[r2SCAN] BeSiAsP in I212121, at 600 K: phonon frequency at which cumulative κ_lat reaches 50% of the total = 80 cm^-1, phonon frequency at which cumulative κ_lat reaches 90% of the total = 178 cm^-1